Computed values

## baddeleyite-type HfO2, S_O, oxygen site having 3 hafnium neighbours, mean distance 2.08 Å, excess of spin-up over spin-down worth 0 μB at charge +6 and 1 μB at charge +5, charge +5 relaxed to a metastable form
DD-r2SCAN results
remark: it has rearranged away from the named sites; the same atoms are lower as another defect; one charge is never the lowest (negative U); an unsure charge correction
generalized coordinate change ΔQ, charge states +6/+5: 4.00 amu^½ Å
maximum ionic displacement between the +6 and +5 charge states: 0.40 Å

## beta-N4Si3, C_N, nitrogen site having 3 silicon neighbours, mean distance 1.73 Å, excess of spin-up over spin-down worth 1 μB at charge 0 and 0 μB at charge -1, charge -1 relaxed to a metastable form
r2SCAN meta-GGA results
generalized coordinate change ΔQ, charge states 0/-1: 0.96 amu^½ Å
maximum ionic displacement between the 0 and -1 charge states: 0.10 Å

## 4H-CSi (P63mc, No. 186), Fe_i, total spin moment of 1 μB in the -1 charge state and 0 μB in the -2 charge state
r2SCAN meta-GGA results
generalized coordinate change ΔQ, charge states -1/-2: 0.71 amu^½ Å
maximum ionic displacement between the -1 and -2 charge states: 0.06 Å

## α-quartz SiO2 (P3221), Au on Si's site, net spin 1 μB at charge -2 and 0 μB at charge -3, in a metastable form at charge -2
r2SCAN meta-GGA results
remark: an unsure charge correction
generalized coordinate change ΔQ, charge states -2/-3: 6.30 amu^½ Å
maximum ionic displacement between the -2 and -3 charge states: 0.58 Å

## GaN, Mn_Ga, total spin moment of 3 μB in the +1 charge state and 4 μB in the 0 charge state
r2SCAN meta-GGA results
generalized coordinate change ΔQ, charge states +1/0: 1.30 amu^½ Å
maximum ionic displacement between the +1 and 0 charge states: 0.13 Å

## Si, vanadium interstitial, total spin moment of 3 μB in the +2 charge state and 4 μB in the +1 charge state
HSE06 hybrid DFT results
remark: this level is far from its measurements
generalized coordinate change ΔQ, charge states +2/+1: 0.38 amu^½ Å
maximum ionic displacement between the +2 and +1 charge states: 0.01 Å

## monoclinic ZrO2 (P21/c), Si on Zr's site, net spin 0 μB at charge 0 and 1 μB at charge -1, in a metastable form at charge -1
HSE06 hybrid DFT results
generalized coordinate change ΔQ, charge states 0/-1: 1.82 amu^½ Å
maximum ionic displacement between the 0 and -1 charge states: 0.22 Å